Computed values

Compound & Symmetry & Theory & Formation energy [eV/atom] \\
\hline
ScBi$_{2}$AlO$_{6}$ & R3 & SevenNet-0 (machine-learned potential) & -2.26 \\
FeNi2Pt & Pmmm & PET-OMat-S (machine-learned potential) & -0.11 \\